PuCl3 (P63/m): calculated and measured properties

Lattice constant c
- calculated, GGA-PBEsol: 4.155 Å
- lab: 4.243 Å (hexagonal)
- lab: 4.246 Å (Y(OH)3 type)

Lattice constant a
- calculated, GGA-PBEsol: 7.288 Å
- lab: 7.395 Å (Y(OH)3 type)
- lab: 7.394 Å (hexagonal)